Simulation summary

[PBE0@PBE] Al2AsPO8 in P222, orthorhombic, -1.6% biaxial strain in the (100) plane: calculated direct band gap = 6.358 eV
[r2SCAN] Zr2HfSnTe8, sheet, +1.6% biaxial strain in its plane: average DOS within approximately ±0.2 eV of the Fermi level = 0.276 states/eV per atom
[LDA] CdSi2 in R-3m: V/N = 18.8 Å³ per atom
[PBE] delta′-NbN in P63/mmc, hexagonal, +1.6% biaxial strain in the (0001) plane, other dimensions held: average nearest-neighbor distance = 2.235 angstrom, shortest Nb nearest-neighbour distance = 2.235 angstrom, distance from Nb to its farthest first-shell neighbor = 2.235 angstrom